Calculated properties

formula & space group & functional & result \\
\hline
orthorhombic Sn3Ge2Si & Imm2 & PET-MAD-S 1.6 (machine-learned potential) & elastic Debye temperature 260.1 K \\
InGa2Se2 & R3m & DFT (PBEsol) & density 6.167 g/cm³; mean distance to the nearest neighbour 2.733 Å; lattice constant a 3.898 Å; lattice constant c 25.30 Å; mean distance from the Se site to its 6 nearest neighbours 2.780 Å \\